Simulation summary

Calculations on RbVCl3 (P63/mmc) with DFT-LDA (remark: not the ground state; doubtful: it includes the strain energy of another functional's geometry) yield a formation energy of -1.77 eV per atom. Calculations on orthorhombic TiPdIn (Cmcm) with GGA-PBEsol yield a formation energy of -0.45 eV per atom. Calculations on tetragonal CdIn2GeSb4 (I-42m) with PET-OMat-S+D3(BJ) (machine-learned potential) yield a formation energy of 0.04 eV per atom. With r2SCAN meta-GGA, we obtain for cubic Y3InN (Pm-3m) a formation energy of -1.22 eV per atom. With HSE06+D3(BJ), we obtain for trigonal NbWSSe3 (P3m1) a formation energy of -0.86 eV per atom. With PBEsol+D3(BJ), we obtain for tetragonal magnesium tin nitride (I-42d) (remark: doubtful: it includes the strain energy of another functional's geometry) a formation energy of -0.55 eV per atom. Calculations on monoclinic indium antimonate (C2/m) with GGA-PBEsol yield a formation energy of -1.43 eV per atom. With DFT-LDA, we obtain for rhombohedral Hf2BTe (R-3m) a formation energy of -0.75 eV per atom. Calculations on monoclinic Na4HCl2Br (P2/m) with GGA-PBEsol yield a formation energy of -1.35 eV per atom. With RPA@r2SCAN, we obtain for hexagonal ScVB4 (P6/mmm) a formation energy of -0.83 eV per atom. With rVV10, we obtain for trigonal Zr3PtSe8 (P-3m1) a formation energy of -1.07 eV per atom. Calculations on BeCu2GeTe2Se2 (C2) with PET-OMat-S (machine-learned potential) yield a formation energy of -0.25 eV per atom. With r2SCAN meta-GGA, we obtain for orthorhombic AcZn2PAs2N2 (Fmm2) a formation energy of -0.48 eV per atom. Calculations on rhombohedral RbCrSe2 (R3m) with HSE06 hybrid DFT yield a formation energy of -0.95 eV per atom. With PBEsol+D3(BJ), we obtain for hexagonal CsAgS (P6_3/mmc) a formation energy of -0.85 eV per atom. With PET-OMAD-S (machine-learned potential), we obtain for tetragonal HfNbZnIn (P4mm) a formation energy of -0.12 eV per atom. With PET-MAD-S 1.6 (machine-learned potential), we obtain for triclinic NbMoW10 (P-1) a formation energy of -0.01 eV per atom. With HSE06 hybrid DFT, we obtain for monoclinic CsHF (C2/m) (remark: doubtful: it includes the strain energy of another functional's geometry) a formation energy of -1.77 eV per atom. With DFT-LDA, we obtain for CdIrNiPb (F-43m) a formation energy of 0.27 eV per atom. Calculations on YAl2B2N5 (Imm2) with GGA-PBEsol yield a formation energy of -0.97 eV per atom. Calculations on monoclinic ordered RbBeBr0.5Cl2.5 (Cm) with AM05 (remark: doubtful: it includes the strain energy of another functional's geometry) yield a formation energy of -1.61 eV per atom. Calculations on Ag3Cd2BiO6 (C2/m) with mBEEF yield a formation energy of -0.84 eV per atom. Calculations on tetragonal MgNbNi2 (P4/mmm) with HSE06 hybrid DFT yield a formation energy of -0.12 eV per atom. With r2SCAN+SOC, we obtain for tetragonal KAcPb2Se4 (I4/mmm) a formation energy of -1.31 eV per atom. With SCAN, we obtain for tetragonal Hf5Co3 (P4/mmm) (remark: doubtful: it includes the strain energy of another functional's geometry) a formation energy of -0.37 eV per atom. With GGA-PBEsol, we obtain for rhombohedral CsLi2As (R-3m) a formation energy of -0.59 eV per atom. Calculations on Y3SnAs4 (Pm-3m) with GGA-PBEsol yield a formation energy of -1.13 eV per atom. Calculations on KGe2H3O5 (P1) with MACE-MPA-0 (machine-learned potential) yield a formation energy of -1.37 eV per atom. Calculations on hexagonal BaZrSe2 (P6_3/mmc) with revTPSS (remark: doubtful: it includes the strain energy of another functional's geometry) yield a formation energy of -1.54 eV per atom. Calculations on monoclinic lead hafnate (C2/m) with GGA-PBEsol yield a formation energy of -2.54 eV per atom. With SevenNet-l3i5 (machine-learned potential), we obtain for trigonal RbLiZnTe2 (P3m1) a formation energy of -0.84 eV per atom. With LAK, we obtain for orthorhombic HgSn3Te3Se (Amm2) (remark: doubtful: it includes the strain energy of another functional's geometry) a formation energy of -0.11 eV per atom.